optB86b-vdW predicts that a (100)-oriented surface of Ga₂Al₃As₃Sb₂ in Imm2, no. 44 (8.3 Å film) has an ionization potential of 4.9 eV.

MGGAC gives a two-dimensional structure of RhTeBr in P3m1, no. 156 (1 layer) (remark: doubtful) an ionization potential of 6.2 eV.

r2SCAN+rVV10 predicts that a (11-20)-oriented surface of KHBr₂ in P6₃/mmc, no. 194 (12.8 Å film) has an ionization potential of 6.5 eV.

r2SCAN meta-GGA predicts that a (11-20)-oriented surface of Sr₂Au₂PAs in P-6m2, no. 187 (6.6 Å film) has an ionization potential of 3.9 eV.

EV93 gives a (11-20)-oriented surface of Cd₄HgSTe₄ in R3m, no. 160 (6.8 Å film) an ionization potential of 5.0 eV.

HSE06 hybrid DFT gives the (100) surface of InAsO4 in I41/amd (10.3 Å film) an ionization potential of 9.0 eV.

HSE06 hybrid DFT predicts that a (100)-oriented surface of SrAu₂SiSe₄ in I222, no. 23 (9.8 Å film) has an ionization potential of 5.7 eV.

HSE06 hybrid DFT gives the (010) surface of LiAuS2 in C2/m (12.4 Å film) an ionization potential of 5.1 eV.

r2SCAN meta-GGA predicts that a (110)-oriented surface of Cs₂LiFeCl₆ in Fm-3m, no. 225 (10.6 Å film) (remark: not the ground state) has an ionization potential of 6.7 eV.

HISS gives a (001)-oriented surface of Ba₂MgO₃ in C2/c, no. 15 (12.5 Å film) an ionization potential of 5.4 eV.

HSE06 hybrid DFT predicts that a (100)-oriented surface of CsAlTe₂ in I4/mcm, no. 140 (9.0 Å film) has an ionization potential of 5.8 eV.

HSE06 hybrid DFT gives a (111)-oriented surface of K2PtCl6-type rubidium hafnium chloride (5.8 Å film) an ionization potential of 7.9 eV.

HSE06 hybrid DFT gives a (010)-oriented surface of thallium(I) triiodide (TlI₃) in Pnma, no. 62 (12.4 Å film) an ionization potential of 6.6 eV.

HSE06 hybrid DFT gives a (110)-oriented surface of TiTa₂Se₄ in C2/m, no. 12 (13.1 Å film) an ionization potential of 4.6 eV.

DFT (PBEsol) predicts that a (001)-oriented surface of RbSrCl₃ in Pnma, no. 62 (11.4 Å film) has an ionization potential of 6.8 eV.

HISS gives a sheet of CrSCl in P3m1 (3 layers) (remark: doubtful) an ionization potential of 8.5 eV.

DFT (PBEsol) gives a (11-20)-oriented surface of BaScIrO₆ in P312, no. 149 (5.3 Å film) an ionization potential of 6.0 eV.

TASK gives a (101)-oriented surface of BaBe₂N₂ in I4/mcm, no. 140 (4.7 Å film) an ionization potential of 2.4 eV.

PBEsol+D3(BJ) predicts that a (11-20)-oriented surface of BeCdSSe in P3m1, no. 156 (5.7 Å film) has an ionization potential of 5.8 eV.

HSEsol+SOC gives the (010) surface of BaO3 in Aea2 (10.7 Å film) an ionization potential of 5.3 eV.

r2SCAN+D3(BJ) predicts that a two-dimensional structure of silicon monoselenide (SiSe) in Cmc2₁, no. 36 (3 layers) has an ionization potential of 4.9 eV.

DFT (PBEsol) gives a (110)-oriented surface of AcOH in F-43m, no. 216 (6.2 Å film) an ionization potential of 3.9 eV.

rev-vdW-DF2 predicts that a two-dimensional structure of WMoTeS₂Se (remark: doubtful) has an ionization potential of 6.1 eV.

TPSS predicts that a (11-20)-oriented surface of AlBNP in P3m1, no. 156 (7.9 Å film) has an ionization potential of 5.2 eV.